- clean copper (111) versus OH-terminated amorphous SiO$_{2}$ (4.1 OH/nm²), initial uptake of tetrakis(dimethylamido)hafnium after the inhibitor 2,2,6,6-tetramethyl-3,5-heptanedione (enol) (100 Pa; a layer with a one-molecule gap in each cell wherever it stays), partial pressure of the precursor: 10 Pa: transition-state theory on optB88-vdW//r2SCAN+rVV10 (no better than guessing on published processes) (remark: r2SCAN+rVV10 missed its lab check on sticking probabilities; first steps on ideal surfaces, not a film's selectivity; one patch of a glass that a learned potential made; the slab has a lower form; this approach missed its lab check on selectivity; uptake on Cu(111) may be too high; uptake on SiO2 is rough) log10 of the uptake rate on Cu(111) over that on SiO2 (250 °C) -2.5